compound	symmetry	system	theory	remark	result	measured
GeS	F-43m	-	LDA	doubtful: it includes the strain energy of another functional's geometry	total-energy difference E − E_Cmcm 383.0 meV atom⁻¹	-
VTa$_2$NbO$_8$	No. 65	-	PBEsol	-	net magnetization 0.26 μ_B/atom	-
Sc4YN5	C2/m	-	PET-MAD-S 1.6 (machine-learned potential)	-	lowest optical phonon frequency at Γ (imaginary shown as negative) 175.6 cm⁻¹	-
ZrSnS$_3$Se	No. 156	(0001) biaxial strain, ε$_∥$ = -3.6%, ε$_⊥$ = 0	HSE06	doubtful: the step to a band edge, which was taken from another method's bands, may not hold here	calculated energy gap 0.59 eV	-
HgNiP$_2$O$_7$	No. 15	-	PBE+U	-	volume per atom 14.0 Å³ per atom	-
Sb$_2$GeO$_5$	No. 36	-	MACE-MPA-0+D3(BJ) (machine-learned potential)	-	lowest optical phonon frequency at Γ (imaginary shown as negative) 47.44 cm⁻¹	-
SnTaGe2	P3m1	-	PBE	-	volume per atom 27.9 Å³ per atom	-
RuMn$_3$O$_8$	No. 6	-	MACE-MPA-0 (machine-learned potential)	not the ground state	shear modulus (VRH average) 44.15 GPa; Young's modulus (Voigt–Reuss–Hill average) 113.6 GPa	-
GaAlP2	R3m	-1.5% biaxial strain in the (0001) plane	PBEsol	-	strain energy per atom 5.096 meV atom⁻¹; mean in-plane normal stress in the tension-positive convention -2.718 GPa	-
PtTa2P3F3	Cm	-	PBE+D3(BJ)	-	volume per atom 16.1 Å³ per atom	-
mercuric fluoride	No. 225	at 5 gigapascals	PBEsol	-	lowest optical phonon frequency at Γ (imaginary shown as negative) 221.3 cm⁻¹	-
hafnium silicate	No. 69	(100) plane strained biaxially by +2.4%	PBEsol	-	unit-cell edge length a 5.425 Å; b-axis length 13.85 Å; c-axis lattice parameter 15.32 Å; density 3.122 g/cm3; nearest-neighbor distance averaged over all atoms 1.732 Å; shortest Hf nearest-neighbour distance 1.916 Å	unstrained HfSiO4 (hafnon, I41/amd): density = 6.97 g/cm³ (calculated from X-ray cell, synthetic)